First-principles data

According to GGA-PBE, monoclinic dilead trioxide (P2₁/c, monoclinic) (+3.6% uniaxial strain along [100]) has a m_h* (harmonic average over directions) of 2.329 m₀, a strain energy E_s of 6.599 meV/atom and a tension-positive uniaxial stress of 3.511 GPa.
According to GLLB-SC, LiAgP2S6 (C2) (-1.5% biaxial strain in the (010) plane, other dimensions held) (remark: doubtful) has a m_h* (harmonic average over directions) of 1.002 m₀.
At the r2SCAN meta-GGA level, orthorhombic ordered Sn₀.₂₅Ge₀.₅Si₀.₂₅O₂ (Imm2, orthorhombic) (at 4 GPa) shows a m_h* (harmonic average over directions) of 1.315 m₀.
At the DFT-LDA level, trigonal SSe₃Te₂Zn₆ (P3m1, trigonal) shows a m_h* (harmonic average over directions) of 0.230 m₀.
According to GFN1-xTB (tight binding), trigonal ordered Ge₀.₂₅Si₀.₇₅ (P3m1, trigonal) (at 1 GPa) has a m_h* (harmonic average over directions) of 0.321 m₀.
According to r2SCAN meta-GGA, Mg5STe4 (R3m) has a m_h* (harmonic average over directions) of 0.542 m₀.
At the rSCAN level, trigonal Be₂MgN₂ (P3̄m1, trigonal) shows a m_h* (harmonic average over directions) of 0.732 m₀.
According to MS2, monoclinic ordered Sc₀.₄In₀.₄Ga₀.₂N (Cm, monoclinic) has a m_h* (harmonic average over directions) of 0.473 m₀.
According to PBE+U, monoclinic AlCuLa₄O₈ (C2/m, monoclinic) (+2.4% biaxial strain in the (010) plane, other dimensions held) (remark: doubtful) has a m_h* (harmonic average over directions) of 1.894 m₀.
According to GGA-PBE, monoclinic Ba₂Bi₂O₅ (P2₁/c, monoclinic) (+2.4% biaxial strain in the (001) plane, other dimensions held) (remark: doubtful) has a m_h* (harmonic average over directions) of 1.312 m₀.
According to r2SCAN+rVV10, trigonal As₂Ge₂Te₅ (P3̄m1, trigonal) has a m_h* (harmonic average over directions) of 0.124 m₀.
According to PBE+D3(BJ), trigonal ordered GaTe₀.₂₅Se₀.₅S₀.₂₅ (P3m1, trigonal) has a m_h* (harmonic average over directions) of 0.272 m₀, a G_VRH of 18.90 GPa, an E_Hill of 46.97 GPa, a C11 of 88.34 GPa and a C12 of 22.71 GPa.
According to r2SCAN meta-GGA, a freestanding sheet of MoO₆TeZn has a m_h* (harmonic average over directions) of 3.691 m₀.
At the GGA-PBEsol level, monoclinic ordered Cd₀.₇₅Zn₀.₂₅Se (P2₁, monoclinic) (+1.5% uniaxial strain along [001], other dimensions held) shows a m_h* (harmonic average over directions) of 0.168 m₀, a strain energy E_s of 1.149 meV/atom and a tension-positive uniaxial stress of 1.164 GPa.
When unstrained TiO2 (anatase, I41/amd) is measured, the hole mass is 0.8 m_e. According to GGA-PBEsol, rutile TiO2 (P42/mnm) (+2.4% biaxial strain in the (110) plane) has a m_h* (harmonic average over directions) of 3.058 m₀.
At the GGA-PBE level, orthorhombic ordered Mg₀.₅Zn₀.₅Si₂O₅ (Amm2, orthorhombic) shows a m_h* (harmonic average over directions) of 3.340 m₀, a G_VRH of 81.05 GPa, an E_Hill of 210.2 GPa, a ν_VRH of 0.296 and a polycrystalline longitudinal elastic wave velocity v_l of 8.566 km/s.
At the PW91 level, a freestanding sheet of CdO₄Sn₃ (+2% uniaxial strain in its plane, at right angles to a shortest lattice vector) (remark: doubtful) shows a m_h* (harmonic average over directions) of 3.655 m₀.
At the GLLB-SC level, SiO2 (C2/c) (remark: doubtful) shows a m_h* (harmonic average over directions) of 3.248 m₀.
According to GGA-PBEsol, double perovskite Ba₂CaO₆Te (at 6 GPa) (remark: doubtful) has a m_h* (harmonic average over directions) of 1.387 m₀.
At the SCAN level, monoclinic O₉Pb₃Sn₂Ti (Pm, monoclinic) (+1.6% biaxial strain in the (001) plane) shows a m_h* (harmonic average over directions) of 0.782 m₀.
At the r2SCAN meta-GGA level, orthorhombic CeO₆Th₂ (Immm, orthorhombic) (-0.8% uniaxial strain along [001]) (remark: doubtful) shows a m_h* (harmonic average over directions) of 1.287 m₀.
At the PBE+D3 level, tetragonal Ba₃Si₂ (P4₃2₁2, tetragonal) shows a m_h* (harmonic average over directions) of 1.674 m₀.
At the GGA-PBE level, a freestanding sheet of PdPtS₂Se₂ (+0.8% biaxial strain in its plane) (remark: doubtful) shows a m_h* (harmonic average over directions) of 1.769 m₀.
According to GGA-PBE, trigonal C₂HfSi (P3m1, trigonal) (+1.5% biaxial strain in the (0001) plane) (remark: doubtful) has a m_h* (harmonic average over directions) of 2.048 m₀ and a strain energy E_s of 5.981 meV/atom.
According to PW91, Hf3ZrO8 (I-42m) (-3% uniaxial strain along [001], other dimensions held) (remark: doubtful) has a m_h* (harmonic average over directions) of 1.520 m₀.
According to GGA-PBEsol, trigonal Al₃BGa₂N₆ (P31m, trigonal) (-2% biaxial strain in the (0001) plane) has a m_h* (harmonic average over directions) of 0.608 m₀, a strain energy E_s of 13.39 meV/atom and an average of the two in-plane principal stresses (tension taken as positive) of -11.02 GPa.
At the GGA-PBE level, ScInSiGeO7 (C2) (C2 order with 100% unlike pairs) (remark: doubtful) shows a m_h* (harmonic average over directions) of 2.184 m₀.
At the GGA-PBEsol level, rhombohedral barium metatitanate (R3m, rhombohedral) (remark: doubtful) shows a m_h* (harmonic average over directions) of 1.156 m₀.
At the mBJ level, orthorhombic AlAs₂Ga₂P (Imm2, orthorhombic) (+1% biaxial strain in the (001) plane, other dimensions held) shows a m_h* (harmonic average over directions) of 0.273 m₀.
According to PBE+D3(BJ), orthorhombic Cd₇S₃Se₂Te₂ (Imm2, orthorhombic) (+1% biaxial strain in the (010) plane) has a m_h* (harmonic average over directions) of 0.405 m₀.
According to PBE+U, orthorhombic ordered Mg₀.₂₅Zn₀.₇₅O (Pmm2, orthorhombic) (-1.6% uniaxial strain along [100]) (remark: doubtful) has a m_h* (harmonic average over directions) of 0.735 m₀.
At the PBEsol+D3(BJ) level, orthorhombic ordered Hg₀.₂₅Zn₀.₇₅S₀.₅Se₀.₅ (Pmm2, orthorhombic) shows a m_h* (harmonic average over directions) of 0.236 m₀.